Computed values

r2SCAN run on La2YSnC (P4/mmm) finished: interband imaginary permittivity ε″ at 3 eV = 14, interband imaginary permittivity ε″ at 5 eV = 8.4
r2SCAN run on YZrZn4 (F-43m) finished: cell volume per atom = 17.8 Å³ per atom